First-principles data

- InRuSc2C [P4/mmm, no. 123]: DFT (r2SCAN) interband ε2 (3 eV) 13, interband ε2 (5 eV) 8.6